crystal, space group, case, method, result
rhombohedral Bi3SbTe6, R-3m, "ruthenium interstitial defect, an ordered alloy", r²SCAN+rVV10, Bader charge of the Ru atom (defect charge +2) 0.08 e; Bader charge of the Ru atom (defect charge +1) 0.02 e; Bader charge of the Ru atom (defect charge 0) -0.02 e; Bader charge of the Ru atom (defect charge -2) -0.39 e
cubic ordered ZnSe0.25S0.75, P-43m, "ruthenium on the zinc site, an ordered alloy", r2SCAN meta-GGA, Bader charge of the Ru atom (defect charge +2) 0.79 e; Bader charge of the Ru atom (defect charge +1) 0.73 e; Bader charge of the Ru atom (defect charge -1) 0.46 e